First-principles data

crystal; case; method; highest occupied level of the slab (before the step, relative to vacuum) [eV]; lowest unoccupied level of the slab (before the step, relative to vacuum) [eV]; change in the cell's outward dipole (at the transition state, from the surface before the step) [e Å]
α-cristobalite SiO2(101) surface with 4.9 single silanol groups/nm²; "reaction O-Al(OMe)2* + H2O → O-Al(OH)(OMe)* + MeOH (co-reactant's ligand exchange; following O-H* + Al(OMe)3 → O-Al(OMe)2* + MeOH; the grafted Al is bonded to one O and one OH of the surface), 1.63 nm² cell"; r2SCAN+rVV10; -6.52; -1.57; 0.26